[LAK on r2SCAN geometries] InGaZnO4 with an amorphous structure, O atom (bonded to 2 In and 1 Ga at 1.80 to 2.12 Å), defect-free, quenched sample 3 (remark: such values missed their lab check; a learned potential made the glass): ¹⁷O quadrupolar coupling constant C_Q = 5.83 MHz
[HSE06 on r2SCAN geometries] amorphous In-Ga-Zn oxide (In:Ga:Zn = 2:2:1), O atom (bonded to 2 In, 1 Ga and 1 Zn; 3.43 Å from the defect) at interstitial H (charge +1; as a hydroxyl; nearest metals Zn at 2.4 Å, In at 2.6 Å, In at 2.7 Å, Zn at 2.8 Å and Ga at 2.9 Å) (remark: such values missed their lab check; a learned potential made the glass): ¹⁷O quadrupolar coupling constant C_Q = -3.59 MHz
[r²SCAN] amorphous In-Ga-Zn oxide (In:Ga:Zn = 3:1:2), O atom (bonded to 2 In and 2 Zn at 1.96 to 2.31 Å), defect-free, quenched sample 1 (remark: such values missed their lab check; a learned potential made the glass; the sign means little, as η is near 1): ¹⁷O quadrupolar coupling constant C_Q = -3.13 MHz, electric-field-gradient (EFG) asymmetry η = 0.96
[LAK on r2SCAN geometries] amorphous In-Zn oxide (In:Zn = 1:2), O atom (bonded to 1 In and 3 Zn; 2.75 Å from the defect) at an O vacancy holding one H (charge +1; as H on metal; the missing O was bonded to 2 In and 2 Zn; nearest metals Zn at 1.9 Å, In at 2.1 Å, In at 2.3 Å, Zn at 2.9 Å and Zn at 3.5 Å) (remark: such values missed their lab check; a learned potential made the glass; the sign means little, as η is near 1): ¹⁷O quadrupolar coupling constant C_Q = 2.26 MHz
[r²SCAN] a-In-Ga-O (cation ratio In:Ga = 1:1), O atom (bonded to 2 In and 1 Ga; to 3 In and 1 Ga without the defect; 2.29 Å from the defect) at an O vacancy (charge 0; the missing O was bonded to 1 In and 2 Ga; nearest metals Ga at 1.7 Å, Ga at 1.7 Å, In at 2.5 Å, In at 2.9 Å and Ga at 3.2 Å) (remark: such values missed their lab check; a learned potential made the glass): ¹⁷O quadrupolar coupling constant C_Q = 4.97 MHz, electric-field-gradient (EFG) asymmetry η = 0.44
[HSE06 on r2SCAN geometries] a-In–Ga–Zn–O with cation ratio In:Ga:Zn = 2:1:2, O atom (bonded to 2 In, 1 Ga and 1 Zn; 2.53 Å from the defect) at an O vacancy (charge 0; the missing O was bonded to 2 In, 1 Ga and 1 Zn; nearest metals Zn at 1.5 Å, In at 1.9 Å, Ga at 2.5 Å, In at 2.6 Å and Zn at 3.1 Å) (remark: such values missed their lab check; a learned potential made the glass; the sign means little, as η is near 1): ¹⁷O quadrupolar coupling constant C_Q = 3.55 MHz
[r²SCAN] a-In–Ga–Zn–O with cation ratio In:Ga:Zn = 1:3:6, O atom (bonded to 1 In and 2 Zn; 3.56 Å from the defect) at interstitial H (charge -1; as a hydroxyl; nearest metals Zn at 2.4 Å, Zn at 2.7 Å, In at 2.7 Å, In at 2.7 Å and In at 2.8 Å) (remark: such values missed their lab check; a learned potential made the glass; metals trap two of the electrons, and in HSE06 such forms are almost never as stable as charge +1; includes a lasting rearrangement of the glass): ¹⁷O quadrupolar coupling constant C_Q = 4.97 MHz, electric-field-gradient (EFG) asymmetry η = 0.85
[r²SCAN] a-In–Ga–Zn–O with cation ratio In:Ga:Zn = 10:1:1, O atom (bonded to 4 In; 3.61 Å from the defect) at interstitial H (charge -1; as H on metal; nearest metals In at 1.8 Å, In at 1.9 Å, Ga at 3.1 Å, Ga at 3.3 Å and In at 3.3 Å) (remark: such values missed their lab check; a learned potential made the glass; usually not the lowest form at this charge; includes a lasting rearrangement of the glass): ¹⁷O quadrupolar coupling constant C_Q = 1.26 MHz, electric-field-gradient (EFG) asymmetry η = 0.87
[LAK on r2SCAN geometries] a-In–Ga–Zn–O with cation ratio In:Ga:Zn = 4:2:3, O atom (bonded to 4 In; 3.39 Å from the defect) at an O vacancy (charge 0; the missing O was bonded to 3 In and 1 Zn; nearest metals In at 1.7 Å, In at 2.1 Å, Zn at 2.4 Å, In at 2.7 Å and Zn at 3.1 Å) (remark: such values missed their lab check; a learned potential made the glass; it may ionize in a larger cell): ¹⁷O quadrupolar coupling constant C_Q = 2.57 MHz
[LAK on r2SCAN geometries] Ga2O3 with an amorphous structure, O atom (bonded to 3 Ga; 3.50 Å from the defect) at an O vacancy (charge 0; the missing O was bonded to 3 Ga; nearest metals Ga at 1.6 Å, Ga at 1.6 Å, Ga at 1.9 Å, Ga at 3.4 Å and Ga at 3.5 Å) (remark: such values missed their lab check; a learned potential made the glass): ¹⁷O quadrupolar coupling constant C_Q = 5.10 MHz
[LAK on r2SCAN geometries] a-In–Ga–Zn–O with cation ratio In:Ga:Zn = 4:1:1, O atom (neighbours In at 2.06 Å (which has 5 O), In at 2.11 Å (5 O), In at 2.12 Å (5 O); 2.57 Å from the defect) at an O vacancy holding one H (charge +1; as H on metal; the missing O was bonded to 2 In and 2 Ga; nearest metals Ga at 1.8 Å, Ga at 2.0 Å, In at 2.3 Å, In at 2.4 Å and Ga at 3.4 Å) (remark: such values missed their lab check; a learned potential made the glass): ¹⁷O quadrupolar coupling constant C_Q = 4.32 MHz, electric-field-gradient (EFG) asymmetry η = 0.31
[HSE06 on r2SCAN geometries] a-In-Zn-O (cation ratio In:Zn = 5:1), O atom (bonded to 3 In and 1 Zn at 2.07 to 2.19 Å), defect-free, quenched sample 2 (remark: such values missed their lab check; a learned potential made the glass): ¹⁷O quadrupolar coupling constant C_Q = -3.84 MHz